{"formula": "HBr adsorption on fluorinated bixbyite Y2O3(111), bridging F coverage 3.1 nm⁻²", "case": "coverage 0.52 per nm², intact", "xc": "r2SCAN+rVV10", "remark": "at best metastable, as a reacted form is lower in r2SCAN+rVV10", "shortest interfacial Br-Y bond, adsorbate Br to substrate Y [Å]": 3.35, "largest adsorption-induced change in Br-H bond length [Å]": 0.009}